{"compound": "orthorhombic Pt₂VHf", "space_group": "Imma", "method": "WC", "remark": "doubtful: the cell and its end members may not have kept one structure", "enthalpy of mixing ΔH_mix from the P4/nmm end members HfPt and VPt [meV per atom]": 47.21}